[PET-MAD-S 1.6 (machine-learned potential)] ZnCd2Al2S6 in P1: volume = 23.1 Å³/atom
[HSE06] calcium magnesium oxide in P4/nmm: volume = 12.7 Å³/atom